DFT results

compound & system & method & remark & result \\
\hline
Sn4 cluster on Ir(111) & lowest total energy among the structures sampled, no cluster-surface reaction & RPBE & the same calculation in r2SCAN+rVV10 missed its lab check & E$_b$ = [n E$_{adatom}$/slab − E$_{cluster}$/slab − (n − 1) E$_{slab}$]/n 0.00 eV; energy to remove one atom from the cluster as an isolated adatom -0.07 eV; average energy per atom needed to remove all atoms of the cluster from the surface to vacuum as free atoms 4.07 eV; dissociation energy into adsorbed 2-atom and 2-atom clusters -0.11 eV \\
Ru6 adsorbed on the fluorinated α-Al$_2$O$_3$(0001) surface with 15.3 bridging F atoms per nm² & lowest total energy among the structures sampled, no cluster-surface reaction & r2SCAN+rVV10 & this method missed its lab check & E$_b$ = [n E$_{adatom}$/slab − E$_{cluster}$/slab − (n − 1) E$_{slab}$]/n 3.14 eV; energy to remove one atom from the cluster as an isolated adatom 4.57 eV; formation energy per atom with respect to bulk metal 3.36 eV; average energy per atom needed to remove all atoms of the cluster from the surface to vacuum as free atoms 3.31 eV; dissociation energy into adsorbed 4-atom and 2-atom clusters 5.79 eV; dissociation energy into adsorbed 3-atom and 3-atom clusters 5.74 eV \\
Pd6 cluster on Rh(111) & lowest total energy among the structures sampled, no cluster-surface reaction & r2SCAN+rVV10 & this method missed its lab check; a larger cell may hold a lower, longer shape; the program warned about an electronic state; the slab's magnetism may be an artefact & E$_b$ = [n E$_{adatom}$/slab − E$_{cluster}$/slab − (n − 1) E$_{slab}$]/n 0.45 eV; energy to remove one atom from the cluster as an isolated adatom 0.73 eV; average energy per atom needed to remove all atoms of the cluster from the surface to vacuum as free atoms 4.16 eV; dissociation energy into adsorbed 4-atom and 2-atom clusters 1.08 eV; dissociation energy into adsorbed 3-atom and 3-atom clusters 1.11 eV \\
a 2-atom In cluster on bare NiAl(110) & lowest form found, unreacted with the surface & RPBE & the same calculation in r2SCAN+rVV10 missed its lab check & E$_b$ = [n E$_{adatom}$/slab − E$_{cluster}$/slab − (n − 1) E$_{slab}$]/n 0.01 eV; energy to remove one atom from the cluster as an isolated adatom 0.02 eV; average energy per atom needed to remove all atoms of the cluster from the surface to vacuum as free atoms 2.20 eV \\
4-atom bismuth cluster on the bare (0001) face of β-Si$_3$N$_4$ & lowest total energy among the structures sampled, no cluster-surface reaction & r2SCAN+rVV10 & this method missed its lab check; the surface is metastable, as it has a lower form & E$_b$ = [n E$_{adatom}$/slab − E$_{cluster}$/slab − (n − 1) E$_{slab}$]/n 0.77 eV; energy to remove one atom from the cluster as an isolated adatom 0.83 eV; average energy per atom needed to remove all atoms of the cluster from the surface to vacuum as free atoms 3.60 eV; dissociation energy into adsorbed 2-atom and 2-atom clusters 0.81 eV \\
a 4-atom Al cluster on monolayer 1T-HfS2 & lowest form found, unreacted with the surface & rev-vdW-DF2 & the same calculation in r2SCAN+rVV10 missed its lab check & E$_b$ = [n E$_{adatom}$/slab − E$_{cluster}$/slab − (n − 1) E$_{slab}$]/n -0.07 eV; energy to remove one atom from the cluster as an isolated adatom -0.02 eV; formation energy per atom with respect to bulk metal 0.88 eV; average energy per atom needed to remove all atoms of the cluster from the surface to vacuum as free atoms 2.46 eV \\
2-atom molybdenum cluster adsorbed on the (2×1)-reconstructed Si(100) surface passivated by one OH and one H per dimer, with all OH aligned on one side of the row & lowest-energy motif found, surface reactions not excluded & PBEsol & the same calculation in r2SCAN+rVV10 missed its lab check; may include a change of the surface itself; an atom lies within the surface; the lowest form lies wholly beneath the top layer; it reacts with the surface, and a lower structure may well be missing & E$_b$ = [n E$_{adatom}$/slab − E$_{cluster}$/slab − (n − 1) E$_{slab}$]/n 0.25 eV; formation energy per atom with respect to bulk metal 1.78 eV; average energy per atom needed to remove all atoms of the cluster from the surface to vacuum as free atoms 5.34 eV \\
a 2-atom Ir cluster on bare monoclinic WO3(001) & lowest form found, unreacted with the surface & HSE06+D3(BJ)//r2SCAN+rVV10 & the same calculation in r2SCAN+rVV10 missed its lab check; an atom lies within the surface & E$_b$ = [n E$_{adatom}$/slab − E$_{cluster}$/slab − (n − 1) E$_{slab}$]/n 0.35 eV; energy to remove one atom from the cluster as an isolated adatom 0.70 eV; average energy per atom needed to remove all atoms of the cluster from the surface to vacuum as free atoms 3.35 eV \\
Mn_3 on F-terminated TiN(111), F filling every site of the next N layer & lowest total energy among the structures sampled, no cluster-surface reaction & r2SCAN+rVV10 & this method missed its lab check; rests on an intact structure that is metastable against reacting with the surface; an idealized termination & E$_b$ = [n E$_{adatom}$/slab − E$_{cluster}$/slab − (n − 1) E$_{slab}$]/n 0.87 eV; energy to remove one atom from the cluster as an isolated adatom 1.29 eV; average energy per atom needed to remove all atoms of the cluster from the surface to vacuum as free atoms 1.01 eV \\
Re6 cluster on Cu(111) & lowest total energy among the structures sampled, no cluster-surface reaction & RPBE & the same calculation in r2SCAN+rVV10 missed its lab check; a larger cell may hold a lower, longer shape & E$_b$ = [n E$_{adatom}$/slab − E$_{cluster}$/slab − (n − 1) E$_{slab}$]/n 2.55 eV; energy to remove one atom from the cluster as an isolated adatom 3.01 eV; formation energy per atom with respect to bulk metal 2.21 eV; average energy per atom needed to remove all atoms of the cluster from the surface to vacuum as free atoms 4.83 eV; dissociation energy into adsorbed 4-atom and 2-atom clusters 3.09 eV; dissociation energy into adsorbed 3-atom and 3-atom clusters 3.75 eV \\
Sn_4 on single-layer WS$_2$ & lowest total energy among the structures sampled, no cluster-surface reaction & HSE06+D3(BJ)//r2SCAN+rVV10 & the same calculation in r2SCAN+rVV10 missed its lab check; the flat form isn't level & E$_b$ = [n E$_{adatom}$/slab − E$_{cluster}$/slab − (n − 1) E$_{slab}$]/n 1.45 eV; average energy per atom needed to remove all atoms of the cluster from the surface to vacuum as free atoms 2.65 eV; dissociation energy into adsorbed 2-atom and 2-atom clusters 2.41 eV \\
Mo_6/1T-SnS$_2$ (monolayer) & lowest total energy among the structures sampled, no cluster-surface reaction & HSE06+D3(BJ)//r2SCAN+rVV10 & the same calculation in r2SCAN+rVV10 missed its lab check; rests on an intact structure that is metastable against reacting with the surface & E$_b$ = [n E$_{adatom}$/slab − E$_{cluster}$/slab − (n − 1) E$_{slab}$]/n -0.39 eV \\